| Crystal | Space group | System | measured | Functional | Remark | Surface energy [J/m²] |
|---|---|---|---|---|---|---|
| delta-Ni2Si | - | (001) face, 14.0 Å film | - | PET-OMat-S (machine-learned potential) | - | 2.12 |
| ScGaO3 | C2/m | (100) surface, 6.3 Å film | - | DFT-PBE | doubtful: it includes the strain energy of another functional's geometry | 0.48 |
| NbGeCSi | P3m1 | (11-20) surface, 5.5 Å film | - | PW91 | doubtful: it includes the strain energy of another functional's geometry | 1.11 |
| MgGeN2 | P3m1 | (11-20) face, 9.6 Å film | - | SCAN | doubtful: it includes the strain energy of another functional's geometry | 1.27 |
| MgO | - | (110) face, 4.5 Å film | MgO (Fm-3m): mean surface energy = 1 J/m² (298 K, in vacuum or inert gas) | rev-vdW-DF2 | - | 2.69 |
| φ-AgIn2 | I4/mcm | (101) surface, 8.9 Å film | - | DFT-PBE | - | 0.43 |
| TaReSi4 | C2/m | (100) face, 11.9 Å film | - | PET-MAD-S 1.6 (machine-learned potential) | - | 1.72 |
| beta-Si3N4 | - | (0001) face, 4.4 Å film | Si3N4 (phase not stated): mean surface energy = 1.8 J/m² (powder, clean, not oxidised) | PET-OMat-S+D3(BJ) (machine-learned potential) | - | 3.19 |
| HfSiC2 | P3m1 | (11-20) face, 5.0 Å film | - | PW91 | doubtful: it includes the strain energy of another functional's geometry | 1.65 |
| cuprite-type Ag2O | - | (111) face, 5.4 Å film | - | DFT (LDA) | doubtful: it includes the strain energy of another functional's geometry | 0.77 |
| ordered AlP0.5Sb0.5 | R3m | (11-20) face, 4.1 Å film | - | DFT-PBEsol | - | 0.55 |
| ThAgPO | P4/nmm | (100) face, 4.0 Å film | - | DFT (r2SCAN) | - | 1.17 |
| In4NPAs2 | Cm | (010) face, 10.3 Å film | - | PET-OMat-S (machine-learned potential) | - | 0.43 |
| NaNbS2 | P6_3/mmc | (10-10) face, 8.9 Å film | - | MACE-MPA-0 (machine-learned potential) | - | 0.94 |
| AlAs | - | (110) face, 10.0 Å film | - | PBE+D3(BJ) | doubtful: it includes the strain energy of another functional's geometry | 0.98 |
| hafnon (HfSiO4) | - | (110) face, 4.7 Å film | - | MACE-MPA-0+D3(BJ) (machine-learned potential) | - | 1.55 |
| K2NaAlF6 | Fm-3m | (110) face, 11.5 Å film | - | DFT-PBEsol | - | 0.50 |
| Cu2TlSe2 | I4/mmm | (101) face, 3.7 Å film | - | DFT (r2SCAN) | doubtful: it includes the strain energy of another functional's geometry | 0.35 |
| ZrCuSiP | P4/nmm | (100) surface, 3.6 Å film | - | PBE+rVV10L | doubtful: it includes the strain energy of another functional's geometry | 1.82 |
| HfZrNbN3 | I4mm | (110) surface, 6.7 Å film | - | DFT (r2SCAN) | doubtful: it includes the strain energy of another functional's geometry | 1.57 |
| bcc Fe | Im-3m | (111) face, 6.4 Å film | Fe (Im-3m): mean surface energy = 2.1 J/m² (generally measured just below the melting point) | DFT-PBEsol | - | 3.20 |
| SnSi2O6 | C2/c | (001) face, 10.2 Å film | - | DFT (LDA) | doubtful: it includes the strain energy of another functional's geometry | 1.89 |
| CsMn2P2 | I4/mmm | (101) face, 3.6 Å film | - | DFT (LDA) | doubtful: it includes the strain energy of another functional's geometry | 1.26 |
| GeSi4C | P3m1 | (11-20) face, 3.6 Å film | - | MS2 | doubtful: it includes the strain energy of another functional's geometry | 0.78 |
| Cd2P3I | C2/c | (001) face, 3.7 Å film | - | MACE-MPA-0+D3(BJ) (machine-learned potential) | doubtful | 0.56 |
| TiPdSi2 | Pmn2_1 | (100) face, 7.8 Å film | - | MACE-MPA-0 (machine-learned potential) | - | 1.34 |
| HfTiN | Cmmm | (100) face, 13.9 Å film | - | revPBE | doubtful: it includes the strain energy of another functional's geometry | 2.09 |
| Hg2P3Cl | C2/c | (001) face, 11.2 Å film | - | DFT-PBE | doubtful: it includes the strain energy of another functional's geometry | 0.55 |
| InCu3O2 | R-3m | (0001) face, 9.7 Å film | - | SevenNet-l3i5 (machine-learned potential) | - | 0.19 |
| TaGe2 | P6_222 | (0001) face, 9.0 Å film | - | DFT-PBEsol | - | 2.05 |
| In2GaAsSb2 | P3m1 | (11-20) face, 9.0 Å film | - | DFT (LDA) | doubtful: it includes the strain energy of another functional's geometry | 0.56 |
| In2AlPSb2 | Imm2 | (010) surface, 11.0 Å film | - | MACE-MPA-0 (machine-learned potential) | - | 0.47 |